DFT results

Formula	Case	Theory	Remark	Result
net reaction Mo(CH$_2$CHCH$_2$)$_4$(g) + 2H$_2$(g) = Mo(s) + 6C$_2$H$_4$(g)	-	RPBE//rev-vdW-DF2	this method missed its lab check, putting depositions too far uphill	electronic reaction energy -0.96 eV; reaction free energy with each gas at 1 bar (200 °C) -3.88 eV; reaction free energy with each gas at 1 bar (300 °C) -4.49 eV; reaction free energy with each gas at 1 bar (400 °C) -5.08 eV
methylated a-SiO$_2$ representing SiOCH, with surface densities of 2.8 nm⁻² for Si-CH$_3$ and 1.4 nm⁻² for OH	reaction Ru(chd)(CO)3 → Ru(chd)(CO)2* + CO (Ru(chd)(CO)3 = tricarbonyl(1,3-cyclohexadiene)ruthenium) at a full inhibitor layer of (dimethylamino)trimethylsilane (bound by SiMe3(NMe2) + H* → SiC3H9* + C2H7N; 0.7 per nm²), supercell area 1.45 nm², p$_{gas}$ = 10 Pa	transition-state theory on r2SCAN+rVV10	not checked against measurements; a product has no bond to the surface, and might desorb; one patch of a glass that a learned potential made; the slab may have a lower form; with estimated vibrations	log10 of the reverse rate constant in s⁻¹ (250 °C) 12.5; Arrhenius activation energy of desorption of the gaseous product (250 °C) 0.21 eV; log10 of the prefactor of desorption of the gaseous product in s⁻¹ (250 °C) 14.7; log10 of the rate constant of desorption of the gaseous product in s⁻¹ (250 °C) 12.6
clean (100) facet of the cubic polymorph of TaN (distorted structure)	surface Ta atom (bonded to 5 N, and to Xe of the adsorbate; 0.7 Å below the adsorbate-free surface's top heavy atom) beside reacted XeF2 (split into Xe (on Ta) and 2 × F (on Ta)), surface concentration Γ = 0.65 nm⁻²	PBEsol ΔSCF on r2SCAN+rVV10 geometries	its lab check passed, but had no case like this; the thin slab distorts; the surface is metastable, as it has a lower form; the slab is probably too thin, so it may be 0.4 eV off; other products may be lower	core-level Ta 4f7/2 binding-energy shift (relative to the substrate's own line) -0.07 eV
monoclinic HfO$_2$	N$_{\mathrm{i}}$-N$_{\mathrm{i}}$ complex, charge +1, spin 1/2, about C1 symmetry, nucleus: N with 1 N at 1.31 Å, 1 O at 1.38 Å and 3 Hf at 2.12 to 2.87 Å, part of the defect and with the most spin	r2SCAN on HSE06 geometries	this charge is never the stable one; in a test radical the isotropic part was over 25% off the all-electron value	isotropic ¹⁴N hyperfine coupling a 69.8 MHz; axial ¹⁴N hyperfine coupling b (A∥ = a + 2b) 21.9 MHz